When HfTiMnNi (P4mm, #99) is calculated with MACE-MPA-0 (machine-learned potential), the min. optical phonon freq. at Γ (imag. as negative) is 101.6 cm^-1. When Y3NiLi2Al3 (P-62m, #189) is calculated with vdW-DF-cx, the magnetization M is 0.00 μB/atom. When V3Ta2MoC6 (P4mm, #99) is calculated with SevenNet-0 (machine-learned potential), the volume is 10.1 Å³/atom. When La4Ga3Si5 (Cm, #8) is calculated with r2SCAN+SOC, the calculated VBM–CBM gap is 0.00 eV. When BeCuAgGeS4 (I-4, #82) is calculated with MACE-MPA-0 (machine-learned potential), the min. optical phonon freq. at Γ (imag. as negative) is 64.44 cm^-1. When Ga7P3As2Sb2 (R3m, #160) is calculated with HISS, the volume is 22.9 Å³/atom. We ran r²SCAN on Sr2ZnO3 (Pnma, #62) (+2% biaxial strain in the (100) plane, other dimensions held) and found that its ⟨d_NN⟩ is 2.177 Å, its shortest O–X distance (X in the first shell) is 1.963 Å and its maximum distance from O to its first-shell neighbors is 2.042 Å. When magnesium orthogermanate (P-3m1, #164) is calculated with v2-sregTM, the effective mass of electrons is 0.37 m0.